DFT results

Crystal & Space group & Case & Method & Remark & Result \\
\hline
non-crystalline Al2O3 with 7.2 surface OH groups per square nanometer & - & reaction Mo(CO)6 → Mo(CO)5* + CO at a full inhibitor layer of ethanethiol (bound by EtSH + OH* → C2H5S* + H2O; 4.5 per nm²), less one molecule per cell,, surface cell area 1.11 nm² & ωB97M-V//r2SCAN+rVV10 & not checked against measurements; one patch of a glass that a learned potential made; the slab has a lower form & transition-state energy relative to the separated reactants 0.51 eV; E_a from the adsorbed state 1.26 eV; reaction energy with the products still adsorbed, referenced to the separated reactants 0.09 eV; ΔE, separated reactants → separated products 0.10 eV \\
dissociation of adsorbed SiFCH3 into SiCH3* and F* on Si-terminated t-MoSi2(112) (tetragonal) & - & - & rev-vdW-DF2 & - & Si-F bond length in the transition state (breaking bond) 1.86 Å; magnitude of the TS imaginary frequency with the slab atoms held fixed 161 cm^-1; Q_ads^TS (Bader, net) -0.25 e; zero-point energy correction to the forward activation energy -0.03 eV \\
W(110) (clean surface) & - & reaction AlEt3 → C6H14Al* + H* (by C-H scission; AlEt3 = triethylaluminium), 1.13 nm² slab cell, gas phase at 10 Pa & transition-state theory on r2SCAN+rVV10 & this method missed its lab check on sticking probabilities; a lower path may exist; a lower, reacted state exists; with estimated vibrations & base-10 logarithm of the per-site net rate in s⁻¹ at 150 °C, assuming no competing reactions 4.4; base-10 logarithm of the per-site net rate in s⁻¹ at 250 °C, assuming no competing reactions 4.3; base-10 logarithm of the per-site net rate in s⁻¹ at 350 °C, assuming no competing reactions 4.3; base-10 logarithm of the per-site net rate in s⁻¹ at 450 °C, assuming no competing reactions 4.3 \\
Sr2TiO4:Sn (Ruddlesden-Popper structure, 1 Sn in place of Ti per 4 f.u.) & - & relaxed to zero stress, P4/m symmetry & DD-PBE0 on r2SCAN+rVV10 geometries & not checked against measurements & theoretical E_g 3.94 eV \\
trinickel silicide & Pm-3m & slip by 1/2[1-10] on (111), interplanar spacing 2.00 Å at the slip plane & RPBE on r2SCAN geometries & not checked against measurements & γ_us (normal and lateral relaxation) 781 mJ/m² \\
Si0.5Ge0.5(100)-(2×1) bearing one H on each dimer atom, following adsorption of 3.3 HCl per square nanometre & - & reaction HCl(g) → HCl(surface, split or whole), 1.23 nm² supercell & rev-vdW-DF2//r2SCAN+rVV10 & r2SCAN+rVV10 missed its lab check on metals; a rebuilt layer, which a real surface needn't reach; one random arrangement of the alloy & mean ΔE_rxn from zero up to this coverage -0.76 eV; incremental reaction energy, averaged from 2.4 per nm² up to this coverage -0.63 eV \\
H/Si(001)-(2×1), H-covered everywhere but the reaction site & - & reaction Si2H6(g) → Si2H5* + H* (dissociative adsorption) at the two atoms of one dimer (bare Si and bare Si), 2.36 nm² supercell & rev-vdW-DF2//r2SCAN+rVV10 & not checked against measurements & adsorption energy prior to reaction, negative for binding -0.43 eV; product energy referenced to the separated reactants -2.32 eV \\
the (11-24) twin boundary in WC-type MoP & - & - & DFT (PBEsol) & not checked against measurements & interfacial work of separation 3.64 J/m² \\
isolated neutral Rh–Re atom pair & - & collision: head-on, energy: CM frame, electronic state: lowest found & scalar-relativistic LDA & not checked against measurements & distance of closest approach at 300 eV 0.948 Å; distance of closest approach at 1000 eV 0.723 Å; distance of closest approach at 3000 eV 0.533 Å \\
dissociation of adsorbed C2H5 into adsorbed CH3CH and H on the Al/Ni-terminated NiAl(110) surface & - & - & harmonic transition-state theory on optB88-vdW//rev-vdW-DF2 & the same calculation in rev-vdW-DF2 missed its lab check on barriers & log10 k_fwd (s⁻¹) at 200 °C 4.5; log10 k_fwd (s⁻¹) at 300 °C 5.9; log10 k_fwd (s⁻¹) at 400 °C 6.9; log10 of the reverse reaction rate per site in s⁻¹ at unit coverages and 300 °C 9.6 \\
isolated neutral Ar–Ti atom pair & - & lowest state identified, spin-unrestricted SCF & scalar-relativistic MP2 & unlike r2SCAN's & net number of unpaired electrons at 2.6 Å 2; net number of unpaired electrons at 2.8 Å 2; net number of unpaired electrons at 3 Å 2 \\
MoH2Cp adsorbed on Mo(110) & - & - & optB88-vdW//rev-vdW-DF2 & the same calculation in rev-vdW-DF2 missed its lab check & formation energy, ΔE_form, using solid Mo, CH4 gas and H2 gas as references 3.35 eV \\
defective monoclinic HfO2 (P21/c) containing non-charge-compensated O vacancies, 6.25% of O sites & - & fully relaxed Hf32O60 supercell & r2SCAN meta-GGA & not checked against measurements & average clamped static dielectric constant 18.0; average high-frequency dielectric constant ε_∞ 5.37; lowest eigenvalue of the clamped static dielectric tensor 14.5; intermediate principal static dielectric constant at constant strain 18.8; largest principal low-frequency dielectric constant, clamped (fixed strain) 20.8 \\
Gd replacing Al at the 180° (21-30) DW in wurtzite-phase AlN & - & an IDB* broken by a kink at every 2.5 cells, which steps forward by shifting these kinks along, carrying one defect of charge 0 on every 82 Å² of wall & LDA on r2SCAN+rVV10 geometries & not checked against measurements & energy barrier for the DW to step through the point defect, easy direction of motion 0.746 eV; ΔE‡ of the domain-wall step through the defect, harder direction 0.783 eV; overall activation energy for the domain wall to cross the defect, easier direction 1.112 eV; overall migration barrier of the domain wall past the defect in the harder direction 1.125 eV; pristine-wall migration barrier for the same area of wall 0.976 eV \\
reaction SiN(C(CH3)(NCH(CH3)2))(CH(CH3)2)* → iPr-amd* + Si* on Si-terminated NiSi2(111) & - & iPr-amd: N,N'-diisopropylacetamidinate & harmonic transition-state theory on optB88-vdW//rev-vdW-DF2 & the same calculation in rev-vdW-DF2 missed its lab check on barriers & log10 k_fwd (s⁻¹) at 200 °C 5.3; log10 k_fwd (s⁻¹) at 300 °C 6.8; log10 k_fwd (s⁻¹) at 400 °C 7.8; log10 of the reverse reaction rate per site in s⁻¹ at unit coverages and 300 °C 3.0 \\
4H-silicon carbide & - & C-site Cl (Cl_C), 4H polytype, charge +2, spin 1/2, on the hexagonal site of C, about Cs symmetry, nucleus: C with 4 Si at 1.88 to 1.89 Å, 4.38 Å from the atom with the most spin, mean of 3 alike & r2SCAN on HSE06 geometries & - & net unpaired spin inside the atomic Voronoi polyhedron 0.014 electrons \\
α-cristobalite SiO2(101) surface with 4.9 single silanol groups per nm² & - & C atom (in C3H7ClSi; bonded to 3 H and C) of the adsorbed product of the step O-Si(nPr)Cl2* + H → O-Si(nPr)Cl* + HCl (earlier: Si(nPr)Cl3 binds at O-H and loses Cl as HCl), surface coverage 0.61 nm⁻² & HSE06 ΔSCF on r2SCAN+rVV10 geometries & not checked against measurements; the product may have lower forms & core-level C 1s binding-energy shift (relative to C bonded to 3 H and C in gaseous Si(nPr)Cl3) -0.66 eV \\
wurtzite GaN with 25% Sc on the cation sublattice & - & (0001)-oriented film at -1% biaxial strain, single Ga36Sc12N48 special quasirandom structure & DFT (PBEsol) & not checked against measurements & longitudinal wave velocity along the c axis at constant electric displacement 7.32 km/s \\
lone K atom on a free-standing graphene membrane with a divacancy, 4 of its perimeter carbon atoms being replaced by O & - & transition state for permeation through the layer & r2SCAN+rVV10 & - & distortion energy of the sheet 2.40 eV \\
InGaZnO4 & P2/m & Cr on Ga's site, with its cations ordered, net spin 1 μB at charge +2 and 2 μB at charge +1 & HISS & such values missed their lab check & relaxation energy in charge state +2, from the equilibrium geometry of charge state +1 1.15 eV; mean number of phonons emitted (Huang–Rhys factor) on relaxing in charge state +2 from the charge +1 geometry 27; effective vibrational quantum ħΩ at charge +2 along the generalized coordinate Q between charge states +2 and +1 39 meV; relaxation energy in charge state +1, from the equilibrium geometry of charge state +2 1.24 eV; mean number of phonons emitted (Huang–Rhys factor) on relaxing in charge state +1 from the charge +2 geometry 29; effective vibrational quantum ħΩ at charge +1 along the generalized coordinate Q between charge states +2 and +1 38 meV \\
gaseous WH2Cp2 & - & - & ωB97X-D3(BJ) & - & electric dipole moment 1.55 D \\
H_O (one H on an O site) in amorphous In-Ga-Zn oxide with In:Ga:Zn = 2:1:3 & - & averaged over sites & HSE06 + transition-state theory with r2SCAN prefactors & a learned potential made the glass; not checked against measurements; in r2SCAN it would probably ionise first at some sites & log10 hopping rate [s⁻¹], metal-bound H to OH, lowest-E_a hop, charge state +1, 100 °C -3.4; log10 hopping rate [s⁻¹], metal-bound H to OH, lowest-E_a hop, charge state +1, 250 °C 1.3; log10 hopping rate [s⁻¹], metal-bound H to OH, lowest-E_a hop, charge state +1, 400 °C 4.0 \\
Si0.5Ge0.5(100)-(2×1), with one H on each dimer atom versus amorphous SiO2 with 4.1 OH per nm² & - & initial uptake of HfCl4 with no inhibitor, precursor supplied at 10 Pa & transition-state theory on rev-vdW-DF2//r2SCAN+rVV10 (no better than guessing on published processes) & this method missed its lab check on sticking probabilities; first steps on ideal surfaces, not a film's selectivity; one patch of a glass that a learned potential made; the limits are for a further step that takes 1 s or no time; the slab has a lower form; this approach missed its lab check on selectivity & low end of the range for log10 of the rate of uptake on H-capped SiGe normalised to that on SiO2 at 150 °C -15.1; low end of the range for log10 of the rate of uptake on H-capped SiGe normalised to that on SiO2 at 250 °C -12.5; low end of the range for log10 of the rate of uptake on H-capped SiGe normalised to that on SiO2 at 350 °C -10.3; upper bound on the base-10 logarithm of the ratio of the uptake rate on hydrogen-passivated SiGe to that on SiO2 at 150 °C -12.7; upper bound on the base-10 logarithm of the ratio of the uptake rate on hydrogen-passivated SiGe to that on SiO2 at 250 °C -10.7; upper bound on the base-10 logarithm of the ratio of the uptake rate on hydrogen-passivated SiGe to that on SiO2 at 350 °C -8.9 \\
NaTaO3 crystallized in a perovskite lattice & - & (001) thin film at a biaxial misfit strain of -1%, Pnma symmetry, a ≤ b in pseudocubic notation & r2SCAN+rVV10 & not checked against measurements & lattice parameter a 3.829 Å; b 3.829 Å; cell length c 3.890 Å; volume per f.u. 57.02 Å³; average cation–anion–cation bond angle between linked octahedra 154.3 ° \\